NH₃ adsorbed on the (111) face of iridium already covered with 1.9 cyclopentadienyl ligands per square nanometer, cell cross-section 1.61 nm^2 by rev-vdW-DF2 (remark: the layer has a lower arrangement that the search missed) => net Bader charge on the adsorbate 0.18 e, work function change on adsorption -0.35 eV, highest harmonic wavenumber of the adsorbate 3421 cm-1
NbBr₅/Si-terminated NbSi₂(101̄2) with an Cl precoverage of 7.8 nm⁻², cell cross-section 1.53 nm^2 by rev-vdW-DF2 (remark: the surface itself rearranges; an adsorbed state may be short-lived; the layer has a lower arrangement that the search missed) => net Bader charge on the adsorbate 0.02 e, work function change on adsorption -0.08 eV, highest harmonic wavenumber of the adsorbate 307 cm-1
SiH₃CH₃ adsorbed on Si-terminated IrSi(011) (axes b < a < c) precovered with 8.9 Cl per nm², cell cross-section 1.57 nm^2 by rev-vdW-DF2 => net Bader charge on the adsorbate 0.01 e, work function change on adsorption 0.03 eV, highest harmonic wavenumber of the adsorbate 3024 cm-1
SiH₂CH₃/NiSi(111) adsorption system (Ni/Si-terminated, 2.6 PF₃/nm² preadsorbed), cell cross-section 1.16 nm^2 by rev-vdW-DF2 (remark: the layer rearranges into a higher form than its reference, and a lower one may exist) => net Bader charge on the adsorbate 0.19 e, work function change on adsorption -0.19 eV, highest harmonic wavenumber of the adsorbate 3042 cm-1
Ru(acac)3 adsorbed on Ru(10-15) precovered with 5.9 NH per nm², 1.69 nm² cell, acac: acetylacetonate by rev-vdW-DF2 (remark: the layer rearranges into a higher form than its reference, and a lower one may exist; the search may have missed a lower arrangement of the layer) => net Bader charge on the adsorbate -1.49 e, work function change on adsorption -0.66 eV, highest harmonic wavenumber of the adsorbate 3103 cm-1
W(NtBu)2(NMe2)2 adsorbed on Si(100)-(2×1), with one NH2 and one H on each dimer, and every NH2 on the same side of the row, non-dissociative adsorption, θ = 0.42 nm⁻² by r2SCAN+rVV10 => net Bader charge on the adsorbate 0.00 e, vacuum level shift on adsorption -0.09 eV
atomic O adsorbed on Mo(110) precovered with 1.1 PhMe per nm², cell cross-section 1.75 nm^2 by rev-vdW-DF2 => net Bader charge on the adsorbate -1.10 e, work function change on adsorption 0.01 eV, highest harmonic wavenumber of the adsorbate 481 cm-1
Cl₂ adsorbed on amine-functionalized monoclinic HfO₂(001) with bridging NH₂ and bridging OH at 3.8 and 3.8 per nm², respectively, non-dissociative adsorption, θ = 0.95 nm⁻² by r2SCAN+rVV10 (remark: the surface is metastable, as it has a lower form; at best metastable, as a reacted form is lower in r2SCAN+rVV10; a bond of the surface opens) => net Bader charge on the adsorbate -0.48 e, vacuum level shift on adsorption 0.93 eV
Co(acac)2 adsorbed on Si-terminated CoSi2(111) precovered with 2.7 acac per nm², 1.49 nm² cell, acac: acetylacetonate by rev-vdW-DF2 (remark: an adsorbed state may be short-lived; the search may have missed a lower arrangement of the layer) => net Bader charge on the adsorbate -0.25 e, work function change on adsorption 0.59 eV, highest harmonic wavenumber of the adsorbate 3095 cm-1
NO on CH₂CHCH₂-precovered Rh(111) (3.0 CH₂CHCH₂/nm²), cell cross-section 1.01 nm^2 by rev-vdW-DF2 => net Bader charge on the adsorbate -0.58 e, work function change on adsorption 0.32 eV, highest harmonic wavenumber of the adsorbate 1412 cm-1
SiH₃CH₃ adsorbed on the Br-precovered (6.5 nm⁻²), Si-terminated (112) surface of tetragonal MoSi₂, cell cross-section 1.24 nm^2 by rev-vdW-DF2 (remark: the surface itself rearranges; the layer has a lower arrangement that the search missed) => net Bader charge on the adsorbate -0.01 e, work function change on adsorption -0.08 eV, highest harmonic wavenumber of the adsorbate 3023 cm-1
N₂H₄ on clean β-Si₃N₄(0001), non-dissociative adsorption, θ = 0.67 nm⁻² by r2SCAN+rVV10 (remark: the surface is metastable, as it has a lower form) => net Bader charge on the adsorbate 0.00 e, vacuum level shift on adsorption -0.46 eV
Zr(NMe2)4 adsorbed on Si0.5Ge0.5(100)-(2×1), with one Cl on each dimer atom, non-dissociative adsorption, θ = 0.82 nm⁻² by r2SCAN+rVV10 (remark: the gap nearly closes, so it's sensitive to the cell and method; one random arrangement of the alloy; at best metastable, as a reacted form is lower in r2SCAN+rVV10) => net Bader charge on the adsorbate 0.07 e, vacuum level shift on adsorption -0.23 eV
Ru(C₂H₅)F₄/RuAl(110) with mixed Al/Ru termination by rev-vdW-DF2 (remark: some starts fell apart, so it may be short-lived) => net Bader charge on the adsorbate -2.13 e, work function change on adsorption (one adsorbate per 1.01 nm²) -0.27 eV, highest harmonic wavenumber of the adsorbate 3048 cm-1
Si2H6 adsorbed on Si-terminated PtSi(011) (axes b < a < c) precovered with 4.4 PF3 per nm², cell cross-section 1.58 nm^2 by rev-vdW-DF2 (remark: the layer rearranges into a lower form than its reference; the search may have missed a lower arrangement of the layer) => net Bader charge on the adsorbate 0.04 e, work function change on adsorption -0.03 eV, highest harmonic wavenumber of the adsorbate 2175 cm-1
SiH₂Cl/Si-terminated Mo₃Si(110) with an I precoverage of 5.9 nm⁻², cell cross-section 1.35 nm^2 by rev-vdW-DF2 => net Bader charge on the adsorbate -0.18 e, work function change on adsorption 0.22 eV, highest harmonic wavenumber of the adsorbate 2179 cm-1
WF6 adsorbed on Ge(110), with one H on each top Ge atom, coverage 0.74 per nm², intact by r2SCAN+rVV10 (remark: the gap nearly closes, so it's sensitive to the cell and method) => net Bader charge on the adsorbate -0.11 e, vacuum level shift on adsorption 0.24 eV
adsorbed CHNH on the Al-terminated ZrAl₃(110) slab in the D0₂₃ structure by rev-vdW-DF2 => net Bader charge on the adsorbate -1.49 e, work function change on adsorption (one adsorbate per 1.47 nm²) -0.15 eV, highest harmonic wavenumber of the adsorbate 3307 cm-1
CHCHCHCHCH adsorbed on Pt(111) by rev-vdW-DF2 => net Bader charge on the adsorbate -0.04 e, work function change on adsorption (one adsorbate per 1.29 nm²) -0.97 eV, highest harmonic wavenumber of the adsorbate 3068 cm-1
SiH₂Cl₂ on an initially clean (110) surface of RuO₂, non-dissociative adsorption, θ = 0.85 nm⁻² by r2SCAN+rVV10 (remark: the slab's magnetism is unchecked; the slab's magnetism is probably much exaggerated; at best metastable, as a reacted form is lower in r2SCAN+rVV10) => net Bader charge on the adsorbate 0.17 e, work function change on adsorption -0.89 eV, magnitude of the adsorbate's Hirshfeld spin moment 0.00 μB
EtOH adsorbed on α-quartz SiO2(10-10) with 7.6 vicinal silanols per nm², coverage 0.76 per nm², intact by r2SCAN+rVV10 => net Bader charge on the adsorbate 0.04 e, vacuum level shift on adsorption -0.28 eV
RhF2 adsorbed on Al/Rh-terminated RhAl(110) precovered with 3.0 Cl per nm², 1.01 nm² cell by rev-vdW-DF2 => net Bader charge on the adsorbate -1.25 e, work function change on adsorption 0.06 eV, highest harmonic wavenumber of the adsorbate 442 cm-1
adsorbed cyclo[CH₂CH₂CH₂CH₂CH₂CH₂CH₂CH] on η2-phase CuAl(001) with Al/Cu termination (lattice axes ordered b < c < a) by rev-vdW-DF2 => net Bader charge on the adsorbate -0.75 e, work function change on adsorption (one adsorbate per 1.23 nm²) -0.15 eV, highest harmonic wavenumber of the adsorbate 2986 cm-1
W(CH₃)₆ adsorbed on the Cl-precovered (6.4 nm⁻²), Si-terminated (112) surface of tetragonal WSi₂, cell cross-section 1.24 nm^2 by rev-vdW-DF2 (remark: the surface itself rearranges; an adsorbed state may be short-lived; only a state on top of the layer, and a chemisorbed one may have been missed; the layer has a lower arrangement that the search missed; may include a further rebuilding of the surface) => net Bader charge on the adsorbate 0.00 e, work function change on adsorption 0.20 eV, highest harmonic wavenumber of the adsorbate 3051 cm-1